{"formula": "ordered NbPdSi₀.₅Ge₀.₅", "sg": "Pmn2₁, no. 31", "xc": "MS1", "remark": "doubtful: it includes the strain energy of another functional's geometry", "energy of mixing ΔE_mix (reference states: NbPdSi and NbPdGe, both in space group Pnma) [meV/atom]": 1.687}